Simulation summary

With HSE06-D3(BJ)//r²SCAN+rVV10 with a CCSD(T) cluster correction, we obtain for the etch step (*NH)Si(CH3)3 + HF(g) → *NH2 + SiF(CH3)3(g) (HF breaking the last Si-N back bond) on α-cristobalite SiO2(101) with 4.9 single silanols per nm² (1.63 nm² cell) (remark: r2SCAN+rVV10 missed its lab check on barriers; a higher saddle may lie on the way; the saddle covers only a later part of the step) an activation barrier (from the adsorbed state) of 0.51 eV, a transition-state energy (relative to the separated reactants) of -0.12 eV and an overall barrier (largest rise from any state to a later one, desorption included) of 0.53 eV.

With DFT-HSE06, we obtain for iridium substituting for aluminum (Ir_Al) in In₃AlAs₄ (P4̄3m, cubic) (ordered alloy) a distance from the Ir atom to its nearest neighbour, As (charge +2) of 2.37 Å, a displacement of the Ir atom from the lattice site (charge +2) of 0.01 Å, a distance from the Ir atom to its nearest neighbour, As (charge +1) of 2.38 Å, a displacement of the Ir atom from the lattice site (charge +1) of 0.09 Å, a distance from the Ir atom to its nearest neighbour, As (charge -1) of 2.43 Å and a displacement of the Ir atom from the lattice site (charge -1) of 0.01 Å.

With PBEsol ΔSCF on r²SCAN geometries, we obtain for a hydrogen–zinc defect pair (Hᵢ–Zn_Ga) in cubic GaP (charge 0, atom: P with 1 Zn at 2.29 Å and 3 Ga at 2.34 to 2.35 Å, 2.3 Å from the defect) (remark: such values missed their lab check, which had only other elements; one k-point can split like atoms by about 0.3 eV) a core-level P 2p binding-energy shift (relative to the perfect crystal) of -0.18 eV.

Calculations on an O atom (bonded to 1 In and 3 Ga; 2.57 Å from the defect) at interstitial H (charge -1; as a hydroxyl; nearest metals Ga at 2.3 Å, Ga at 2.4 Å, Ga at 2.6 Å, Ga at 2.7 Å and Ga at 2.8 Å) in amorphous phase of In-Ga-Zn-O with 1:4:1 cation stoichiometry with DFT-r2SCAN (remark: not checked against measurements; a learned potential made the glass; metals trap two of the electrons, and in HSE06 such forms are almost never as stable as charge +1; includes a lasting rearrangement of the glass; without the cell's charged background, about 0.2 eV higher per unit of positive charge; with the core hole its sign may differ) yield an initial-state O 1s binding-energy shift (relative to its element's mean in the defect-free film) of 0.27 eV and an initial-state O 1s binding-energy shift (relative to the same atom without the defect) of 0.04 eV.